Calculated properties

barium strontium sulfide (BaSr₂S₃) (P3̄m1, No. 164); r2SCAN+rVV10; elastic constant (C11): 90.7 GPa; elastic constant (C12): 26.8 GPa; elastic constant (C13): 35.7 GPa; elastic constant (C33): 84.8 GPa; elastic constant (C44): 41.6 GPa; elastic constant (C14): 12.3 GPa